First-principles data

We ran r2SCAN+rVV10 on rev-vdW-DF2 geometries on an ordered monolayer of the carboxylic acid C13H26O2 (R-COOH → RCOO* + ½ H2, R = dodecyl) on bare Ru(0001) (3.97 molecules per nm², 1 per cell) (remark: this kind of calculation missed its lab check; such changes were mostly too negative) and found that its work function change upon coating is -1.73 eV.
We ran BEEF-vdW on rev-vdW-DF2 geometries on an ordered monolayer of the thiol C11H24OS (R-SH → RS* + ½ H2, R = 11-hydroxyundecyl) on bare (0001)-oriented cobalt surface (1-molecule cell, 3.81 molecules/nm²) (remark: this kind of calculation missed its lab check; such changes were mostly too negative) and found that its work function change upon coating is -2.51 eV.